- perovskite CaTiO3 with 1 Y for Ca and 1 Al for Ti in 8 formula units, one quasi-random cell, stress-free, space group P1: DD-PBE0 on r²SCAN+rVV10 geometries (remark: not checked against measurements) calculated energy band gap 4.04 eV
- P21/c monoclinic Hf0.5Zr0.5O2 with cation-site Gd (6.25%) and anion-site F (3.12%), stress-free, one quasi-random Hf15Zr15Gd2O62F2 cell: r²SCAN+rVV10 (remark: not checked against measurements; 4f levels left out) calculated energy band gap (counting any defect levels) 4.37 eV
- wurtzite AlN alloyed with Sc at 16.7% of the cation sites, (0001) film at -3% biaxial strain, one quasi-random Al40Sc8N48 cell: PBEsol (remark: the same calculation in HSE06 missed its lab check) calculated energy band gap (counting any defect levels) 3.98 eV
- antipolar orthorhombic (Pbca) ZrO2 with Al on 6.25% of the cation sites, Ge on 3.12% of the cation sites and compensating vacancies on 1.56% of the O sites, stress-free, one quasi-random Zr29Al2GeO63 cell: HSE06 on r²SCAN+rVV10 geometries (remark: not checked against measurements) calculated energy band gap (counting any defect levels) 5.12 eV
- wurtzite GaN with Sc on 41.7% of the cation sites, (0001) film at 0% biaxial strain, one quasi-random Ga28Sc20N48 cell: HSE06 on r²SCAN+rVV10 geometries (remark: this method missed its lab check) calculated energy band gap (counting any defect levels) 3.82 eV
- polar orthorhombic (Pca21) HfO2 with Mg on 3.12% of the cation sites and compensating vacancies on 1.56% of the O sites, clamped to the polar phase's (001) plane at +1% biaxial strain, in its own lowest orientation, one quasi-random Hf31MgO63 cell: r²SCAN+rVV10 (remark: not checked against measurements) calculated energy band gap (counting any defect levels) 4.21 eV
- tetragonal Hf0.5Zr0.5O2:Ti (P42/nmc, Ti at 6.25% of cations), clamped to the polar phase's (111) plane at -2% biaxial strain, in its own lowest orientation, one quasi-random Hf15Zr15Ti2O64 cell: LDA (remark: not checked against measurements; the tetragonal cell is distorted, and is tetragonal only on average) calculated energy band gap (counting any defect levels) 3.34 eV
- monoclinic (P21/c) ZrO2 with Si on 6.25% of the cation sites, clamped to the polar phase's (111) plane at +1% biaxial strain, in its own lowest orientation, one quasi-random Zr30Si2O64 cell: PBEsol (remark: not checked against measurements; the monoclinic phase is strongly distorted) calculated energy band gap (counting any defect levels) 4.04 eV
- tetragonal HfO2 (P42/nmc) whose O sites are 3.12% vacant, uncompensated, clamped to the polar phase's (111) plane at -2% biaxial strain, in its own lowest orientation, Hf32O62 cell: HSE06 on r²SCAN+rVV10 geometries (remark: not checked against measurements; the tetragonal cell is distorted, and is tetragonal only on average) calculated energy band gap (counting any defect levels) 2.10 eV
- polar orthorhombic (Pca21) ZrO2 with Y on 12.5% of the cation sites, Ce on 6.25% of the cation sites and compensating vacancies on 3.12% of the O sites, stress-free, one quasi-random Zr26Y4Ce2O62 cell: r²SCAN+rVV10 (remark: not checked against measurements; the polar phase is strongly distorted) calculated energy band gap (counting any defect levels) 2.13 eV
- 12.5 cation% Ge-substituted m-phase ZrO2 (P21/c) with sequential dopant filling of contiguous cation layers stacked along the a direction of the polar phase, stress-free, Zr28Ge4O64 cell: HSE06 (remark: not checked against measurements) calculated energy band gap (counting any defect levels) 4.76 eV
- wurtzite ZnO alloyed with Sr at 8.33% of the cation sites, stress-free, one quasi-random Zn44Sr4O48 cell: HSE06 (remark: this method missed its lab check) calculated energy band gap (counting any defect levels) 2.68 eV
- polar orthorhombic (Pca21) HfO2 with Ba on 3.12% of the cation sites and compensating vacancies on 1.56% of the O sites, (111) film at -3% biaxial strain, one quasi-random Hf31BaO63 cell: LDA (remark: not checked against measurements) calculated energy band gap (counting any defect levels) 3.80 eV
- polar orthorhombic ZrO2 with Si substituting for 3.12% of the cations, stress-free, one quasi-random Zr31SiO64 cell, lowest unconstrained path found for polarization reversal in 32 formula units: HSE06 on r²SCAN+rVV10 geometries calculated energy band gap (at the transition state) 5.51 eV
- wurtzite GaN with Ca on 8.33% of the cation sites and Ti on 8.33% of the cation sites, (0001) film at -2% biaxial strain, one quasi-random Ga40Ca4Ti4N48 cell: HSE06 on r²SCAN+rVV10 geometries (remark: this method missed its lab check) calculated energy band gap (counting any defect levels) 2.94 eV
- a 4-layer stack of MoS2 in AbA BcB CbC BcB stacking, sites lettered from the bottom, anions in capitals: HSE06 on r²SCAN+rVV10 geometries (remark: not checked against measurements) calculated energy band gap 1.53 eV